Computed values

We ran DFT-PBEsol on Mg3CuZn2O6 in Cm and found that its mean distance between the copper site and the 4 closest atoms is 1.978 Å. When MgCuO2 in Cm is calculated with DFT-PBE, the mean distance between the copper site and the 4 closest atoms is 1.987 Å. When Cd2Cu2S3Se in Cm is calculated with DFT-PBEsol, the mean distance between the copper site and the 4 closest atoms is 2.313 Å. When CuZnO2 in Cm is calculated with DFT-PBE, the mean distance between the copper site and the 4 closest atoms is 1.989 Å. When copper stannate (CuSnO3) in C2/m is calculated with DFT-PBEsol, the mean distance between the copper site and the 4 closest atoms is 1.962 Å. We ran DFT-PBEsol on Mg3CdCu4O8 in Pm and found that its mean distance between the copper site and the 4 closest atoms is 1.952 Å. When SnCuO2 in Pm is calculated with DFT-PBE, the mean distance between the copper site and the 4 closest atoms is 2.087 Å.